Calculated properties

crystal	case	functional	remark	nearest-neighbour H_ads–Si_surf distance [Å]	longest silicon-hydrogen bond length in the adsorbate [Å]	Si–Si bond distance in the adsorbate [Å]
Si2H6 adsorbed on the O-precovered (12.9 nm⁻²), Si-terminated (112) surface of tetragonal WSi2	1.24 nm² cell	rev-vdW-DF2	the surface itself rearranges; may include a further rebuilding of the surface	1.89	1.55	2.35